Calculated properties

Within GGA-PBEsol, orthorhombic NbCo3 in Fmmm, No. 69 is found to have a mean density of states in a window of roughly ±0.4 eV centred on EF of 1.234 states/eV per atom, a near-EF spin polarization of -26.12 % and a largest local magnetic moment (spin contribution) of 0.871 μB. Within N12, a neutral vacancy on the niobium sublattice in tetragonal HfTi5Nb2N8 in I4/mmm, No. 139 (32-atom supercell, elemental reference states) (remark: doubtful: it includes the strain energy of another functional's geometry) is found to have a formation enthalpy of 2.54 eV.